Simulation summary

Compound & Case & Method & Remark & Result \\
\hline
amorphous indium-zinc oxide (1:3 In:Zn) & In atom (bonded to 5 O; to 6 O without the defect; 2.42 Å from the defect) at an O vacancy holding one H (charge +1; as H on metal; the missing O was bonded to 1 In and 3 Zn; nearest metals Zn at 2.0 Å, Zn at 2.0 Å, In at 2.4 Å, Zn at 2.4 Å and Zn at 3.2 Å) & DFT (r2SCAN) & such values missed their lab check, which had only other elements; a learned potential made the glass & quadrupole coupling C_Q of ¹¹⁵In 309 MHz; field-gradient asymmetry η 0.03 \\
amorphous In-Ga-Zn oxide (In:Ga:Zn = 5:1:6) & In atom (bonded to 6 O; 3.76 Å from the defect) at an O vacancy holding one H (charge +1; as H on metal; the missing O was bonded to 1 In, 1 Ga and 1 Zn; nearest metals Ga at 1.8 Å, Zn at 2.0 Å, In at 2.5 Å, Zn at 3.3 Å and In at 3.8 Å) & LAK on r2SCAN geometries & such values missed their lab check, which had only other elements; a learned potential made the glass; the sign means little, as η is near 1 & quadrupole coupling C_Q of ¹¹⁵In 180 MHz \\
amorphous form of InGaZnO$_4$ & In atom (with a share of the trapped electrons; neighbours O at 2.01, 2.17 and 2.22 Å; nearest metal In at 2.81 Å; 2.04 Å from the defect) at an O vacancy (charge 0; the missing O was bonded to 3 In and 1 Zn; nearest metals In at 1.5 Å, In at 2.0 Å, In at 2.4 Å, Zn at 2.5 Å and Zn at 3.1 Å) & DFT (r2SCAN) & such values missed their lab check, which had only other elements; a learned potential made the glass & quadrupole coupling C_Q of ¹¹⁵In -389 MHz; field-gradient asymmetry η 0.28 \\
amorphous form of In$_2$O$_3$ & In atom (bonded to 5 O; 3.92 Å from the defect) at an O vacancy holding two H (charge +2; as one H on metal and a hydroxyl; the missing O was bonded to 4 In; nearest metals In at 2.0 Å, In at 2.1 Å, In at 2.7 Å, In at 2.8 Å and In at 3.8 Å) & HSE06 on r2SCAN geometries & such values missed their lab check, which had only other elements; a learned potential made the glass & quadrupole coupling C_Q of ¹¹⁵In -269 MHz \\
amorphous In-Ga-Zn oxide (In:Ga:Zn = 3:1:1) & In atom (bonded to 6 O at 2.09 to 2.54 Å), defect-free, quenched sample 3 & DFT (r2SCAN) & such values missed their lab check, which had only other elements; a learned potential made the glass & quadrupole coupling C_Q of ¹¹⁵In -226 MHz; field-gradient asymmetry η 0.40 \\
a-InGaZnO (In:Ga:Zn = 2:2:1) & In atom (bonded to 5 O at 2.04 to 2.28 Å), quenched structure 2, no defects & r2SCAN with semicore states & such values missed their lab check, which had only other elements; a learned potential made the glass & quadrupole coupling C_Q of ¹¹⁵In -169 MHz \\
a-InGaZnO (In:Ga:Zn = 3:2:1) & In atom (bonded to 6 O; 2.94 Å from the defect) at interstitial H (charge +1; as a hydroxyl; nearest metals Ga at 2.4 Å, In at 2.6 Å, In at 2.9 Å, In at 2.9 Å and In at 3.1 Å) & HSE06 on r2SCAN geometries & such values missed their lab check, which had only other elements; a learned potential made the glass; includes a lasting rearrangement of the glass & quadrupole coupling C_Q of ¹¹⁵In 201 MHz \\
a-InGaZnO (In:Ga:Zn = 4:1:1) & In atom (bonded to 6 O; 3.82 Å from the defect) at interstitial H (charge -1; as H on metal; nearest metals In at 1.8 Å, In at 2.1 Å, Zn at 2.2 Å, Zn at 2.8 Å and Ga at 3.0 Å) & LAK on r2SCAN geometries & such values missed their lab check, which had only other elements; a learned potential made the glass; the structure isn't a minimum in HSE06; usually not the lowest form at this charge & quadrupole coupling C_Q of ¹¹⁵In -235 MHz \\
a-InGaZnO (In:Ga:Zn = 1:3:2) & In atom (bonded to 5 O at 2.07 to 2.23 Å), quenched structure 7, no defects & LAK on r2SCAN geometries & such values missed their lab check, which had only other elements; a learned potential made the glass & quadrupole coupling C_Q of ¹¹⁵In -221 MHz \\
amorphous indium-zinc oxide (2:1 In:Zn) & In atom (bonded to 6 O at 2.11 to 2.27 Å), quenched structure 1, no defects & HSE06 on r2SCAN geometries & such values missed their lab check, which had only other elements; a learned potential made the glass & quadrupole coupling C_Q of ¹¹⁵In 201 MHz \\
a-InGaZnO (In:Ga:Zn = 4:2:3) & In atom (bonded to 5 O; to 6 O without the defect; 3.10 Å from the defect) at an O vacancy holding two H (charge 0; as two H on metals; the missing O was bonded to 4 In; nearest metals In at 2.1 Å, In at 2.2 Å, In at 2.6 Å, In at 2.6 Å and In at 3.3 Å) & LAK on r2SCAN geometries & such values missed their lab check, which had only other elements; a learned potential made the glass & quadrupole coupling C_Q of ¹¹⁵In -326 MHz \\
amorphous indium-zinc oxide (5:1 In:Zn) & In atom (bonded to 5 O; 2.97 Å from the defect) at interstitial H (charge +1; as a hydroxyl; nearest metals In at 2.6 Å, In at 2.7 Å, In at 2.7 Å, In at 2.8 Å and In at 3.0 Å) & DFT (r2SCAN) & such values missed their lab check, which had only other elements; a learned potential made the glass & quadrupole coupling C_Q of ¹¹⁵In 209 MHz; field-gradient asymmetry η 0.43 \\
a-InGaZnO (In:Ga:Zn = 3:1:2) & In atom (neighbours O at 2.07, 2.08, 2.16, 2.41 and 2.61 Å; H at 1.92 Å; nearest metal Zn at 3.24 Å; 1.92 Å from the defect) at an O vacancy holding one H (charge +1; as H on metal; the missing O was bonded to 3 In; nearest metals In at 2.0 Å, In at 2.0 Å, In at 2.2 Å, Ga at 3.5 Å and Zn at 3.7 Å) & LAK on r2SCAN geometries & such values missed their lab check, which had only other elements; a learned potential made the glass; the sign means little, as η is near 1 & quadrupole coupling C_Q of ¹¹⁵In -136 MHz; field-gradient asymmetry η 0.90 \\
amorphous In-Ga oxide (In:Ga = 3:1) & In atom (bonded to 6 O; 3.12 Å from the defect) at interstitial H (charge +1; as a hydroxyl; nearest metals In at 2.8 Å, Ga at 2.9 Å, In at 2.9 Å, In at 3.1 Å and In at 3.1 Å) & DFT (r2SCAN) & such values missed their lab check, which had only other elements; a learned potential made the glass; includes a lasting rearrangement of the glass & quadrupole coupling C_Q of ¹¹⁵In 253 MHz; field-gradient asymmetry η 0.50 \\
amorphous indium-zinc oxide (1:1 In:Zn) & In atom (with a share of the trapped electrons; neighbours O at 2.05, 2.18 and 2.22 Å; nearest metal In at 2.95 Å; 3.88 Å from the defect) at interstitial H (charge -1; as a hydroxyl; nearest metals In at 2.6 Å, In at 2.6 Å, Zn at 2.7 Å, In at 2.7 Å and In at 2.9 Å) & HSE06 on r2SCAN geometries & such values missed their lab check, which had only other elements; a learned potential made the glass; it may ionize in a larger cell; metals trap two of the electrons, and in HSE06 such forms are almost never as stable as charge +1 & quadrupole coupling C_Q of ¹¹⁵In 258 MHz; field-gradient asymmetry η 0.60 \\
a-InGaZnO (In:Ga:Zn = 5:1:3) & In atom (bonded to 6 O at 2.16 to 2.37 Å), quenched structure 1, no defects & HSE06 on r2SCAN geometries & such values missed their lab check, which had only other elements; a learned potential made the glass & quadrupole coupling C_Q of ¹¹⁵In -157 MHz \\